First-principles data

Crystal  Symmetry  Theory  Result
cubic LiRa4Sb3O12  Im-3m  r2SCAN meta-GGA  energy separation between the two highest valence bands 0.00 eV
UGa2  P6/mmm  r2SCAN meta-GGA  σ_abs/V for a small spherical nanoparticle in water at λ = 400–700 nm 14 μm²/μm³; σ_abs/V for a small spherical nanoparticle in water at λ = 700–1350 nm 4.7 μm²/μm³